DFT results

crystal  space group  case  theory  result
MgHg<sub>6</sub>Te<sub>7</sub>  R3m  -  r²SCAN  lattice constant a 4.644 Å; lattice parameter c 79.30 Å; ρ 7.134 g/cm³; average nearest-neighbour interatomic distance 2.836 Å; shortest center-to-vertex distance in the Te coordination polyhedron 2.808 Å; longest center-to-vertex distance in the Te coordination polyhedron 2.862 Å
Ge<sub>5</sub>C  P2<sub>1</sub>  +4.5% [010] uniaxial strain  r²SCAN  lattice constant a 5.571 Å; lattice constant b 6.402 Å; lattice parameter c 5.846 Å; ρ 5.977 g/cm³; average nearest-neighbour interatomic distance 2.192 Å; shortest center-to-vertex distance in the C coordination polyhedron 2.041 Å
AsPO<sub>2</sub>F<sub>6</sub>  P-1  at 4 gigapascals  r2SCAN+D3(BJ)  lattice constant a 5.122 Å; lattice constant b 6.575 Å; lattice parameter c 6.801 Å; ρ 3.772 g/cm³; average nearest-neighbour interatomic distance 1.606 Å; shortest center-to-vertex distance in the F coordination polyhedron 1.504 Å
In<sub>2</sub>GaAlSb<sub>4</sub>  I-42m  -  r²SCAN  lattice constant a 6.343 Å; lattice parameter c 12.75 Å; ρ 5.266 g/cm³; average nearest-neighbour interatomic distance 2.718 Å
In2Ga2STe3  P3m1  +1.5% biaxial strain in the (0001) plane  r2SCAN+D3(BJ)  lattice constant a 4.146 Å; lattice parameter c 16.84 Å; ρ 5.192 g/cm³; average nearest-neighbour interatomic distance 2.627 Å; shortest center-to-vertex distance in the Ga coordination polyhedron 2.431 Å; longest center-to-vertex distance in the Ga coordination polyhedron 2.688 Å
Ga<sub>3</sub>NP<sub>2</sub>  I-4m2  -1% [001] uniaxial strain  r²SCAN  lattice constant a 3.663 Å; lattice parameter c 15.11 Å; ρ 4.673 g/cm³; average nearest-neighbour interatomic distance 2.190 Å; shortest center-to-vertex distance in the N coordination polyhedron 2.074 Å; longest center-to-vertex distance in the N coordination polyhedron 2.074 Å
Sr<sub>2</sub>IrCd  Cm  (001) plane strained biaxially by +0.75%  PBEsol  lattice constant a 8.007 Å; lattice constant b 4.615 Å; lattice parameter c 7.911 Å; ρ 5.793 g/cm³; average nearest-neighbour interatomic distance 2.960 Å; shortest center-to-vertex distance in the Ir coordination polyhedron 2.667 Å
In<sub>2</sub>AlP<sub>3</sub>  P-3m1  (0001) plane strained biaxially by -3%  r²SCAN  lattice constant a 3.669 Å; lattice parameter c 9.533 Å; ρ 5.224 g/cm³; average nearest-neighbour interatomic distance 2.613 Å; shortest center-to-vertex distance in the Al coordination polyhedron 2.534 Å; longest center-to-vertex distance in the Al coordination polyhedron 2.534 Å
CsLiPdF<sub>6</sub>  P312  -  HSE06  lattice constant a 5.305 Å; lattice parameter c 6.607 Å; ρ 3.715 g/cm³; average nearest-neighbour interatomic distance 2.043 Å
MgZnCdHgSe<sub>4</sub>  I-4  -  HSE06  lattice constant a 5.997 Å; lattice parameter c 11.96 Å; ρ 5.548 g/cm³; average nearest-neighbour interatomic distance 2.540 Å
Nb<sub>2</sub>W<sub>5</sub>  R-3m  (0001) plane strained biaxially by -0.5%  r²SCAN  lattice constant a 4.503 Å; lattice parameter c 19.54 Å; ρ 16.05 g/cm³; average nearest-neighbour interatomic distance 2.739 Å; shortest center-to-vertex distance in the Nb coordination polyhedron 2.762 Å; longest center-to-vertex distance in the Nb coordination polyhedron 2.838 Å
In<sub>3</sub>AlP<sub>2</sub>As<sub>2</sub>  P3m1  -  HSE06  lattice constant a 4.157 Å; lattice parameter c 13.71 Å; ρ 4.722 g/cm³; average nearest-neighbour interatomic distance 2.532 Å; shortest center-to-vertex distance in the P coordination polyhedron 2.491 Å; longest center-to-vertex distance in the P coordination polyhedron 2.573 Å